formula  space group  case  method  result
ordered V2In0.5Al0.5C (11-20) surface  #187  d_slab = 7.3 Å  HSE06  electron work function 3.78 eV
SiN2  Pa-3  -  MS1  calculated bandgap energy 6.17 eV